Calculated properties

Compound, Symmetry, Case, Theory, Result
Ir7Co3Fe2, Cmmm, -, PBEsol, density of states within about 0.4 eV of the Fermi energy 1.230 states/eV per atom; spin polarization near the Fermi level -0.17 %; G_VRH 173.7 GPa; E_VRH 432.8 GPa; maximum zone-centre phonon frequency ω_max of the modelled cell 250.2 cm^-1; largest single-site spin moment (m_max) 2.216 μ_B
Rh3Sc (311), Pm-3m, 7.0 Å film, r²SCAN, work function Φ 4.1 eV
AlAs, P4_2/mnm, "Sb incorporated on the As sublattice, 1 in 16", PBEsol, energy of substitution 0.8 eV
ordered Mg0.8Zn0.2S0.2Te0.6Se0.2, P1, -, HSE06, computed band gap Eg 3.0 eV